First-principles data

r²SCAN+rVV10 predicts that SiPF7 (10-11) (R3m) has a surface energy γ of 0.10 J m⁻². r²SCAN gives the (211) surface of Zr6RuOs2 (I4/mcm) a surface energy γ of 2.05 J m⁻². r²SCAN gives Ag2Zn2ThSiO4(AsO4)2 (100) (I4_1/acd) (remark: may be polar) a surface energy γ of 0.88 J m⁻². r²SCAN+rVV10 gives Cu3AsS3 (11-20) (R3c) a surface energy γ of 0.57 J m⁻². r²SCAN+rVV10 predicts that zinc phosphorus triselenide (10-14) (R-3) has a surface energy γ of 0.28 J m⁻². r²SCAN gives the (11-20) surface of Cu37Ga9Si6 (R3m) a surface energy γ of 1.24 J m⁻². r²SCAN gives the (11-20) surface of Cs2NaP3O9 (R3) a surface energy γ of 0.22 J m⁻². r²SCAN predicts that SrPb2Ge2O7 (01-12) (R-3c) has a surface energy γ of 0.61 J m⁻². r²SCAN+rVV10 predicts that Ca2MgTe3 (101) (P2/m) has a surface energy γ of 0.52 J m⁻². r²SCAN+rVV10 predicts that Cs4SiTe4 (210) (P-43n) has a surface energy γ of 0.26 J m⁻². r²SCAN gives GdAgTi2O6 (211) (Pmn2_1) a surface energy γ of 1.22 J m⁻². r²SCAN gives TiB12 (311) (Fm-3m) (remark: perhaps lowered by a distortion) a surface energy γ of 2.44 J m⁻².